Computed values

| Formula | Space group | System | Method | Remark | Isotropic component of the ⁹¹Zr hyperfine tensor [MHz] |
|---|---|---|---|---|---|
| monoclinic zirconia | No. 14 | carbon–silicon complex (CO–SiZr), charge +1, spin 1/2, on the O site with 4 Zr at a mean 2.21 Å, about C1 symmetry, nucleus: Zr with 7 O at 2.02 to 2.41 Å, 3.39 Å from the atom with the most spin | DFT-HSE06 | this charge is never the stable one; the isotropic part is numerically unsure by about 3 MHz; the isotropic part lacks core polarization | -6.26 |